{"formula": "ScHf2NbC3N", "sg": "Pmma", "xc": "r2SCAN", "volume [Å³/atom]": 11.9}